Simulation summary

Formula; Space group; System; Functional; Longest Se bond length in the first coordination shell [angstrom]; Mean strain normal to the load axis [%]
α-SnSe; Pnma; +1.5% uniaxial strain parallel to [010]; rev-vdW-DF2; 2.845; -0.575
monoclinic Be₃ZnO₃Se; Pm; -1.5% uniaxial strain parallel to [100]; DFT-PBEsol; 2.648; 0.406
PbSnSSe; Amm2; -1% uniaxial strain along [100]; r2SCAN+rVV10; 2.995; 0.316
monoclinic Pb₆SSe₃Te₂; Pm; +1.5% uniaxial strain parallel to [001]; DFT-PBEsol; 3.098; -0.520